Q: What does HSE06 give for the (010) facet of K2CuNbSe4 in Fddd (16.7 Å film)?
A: The E_vac − E_CBM is 3.3 eV.

Q: What does CAM-B3LYP give for a phosphorus-for-oxygen substitution (site 2 of 2) in Y3ScO6 in R-3 (1 in 24) (remark: doubtful)?
A: The calculated largest energy gap near the Fermi level is 4.565 eV.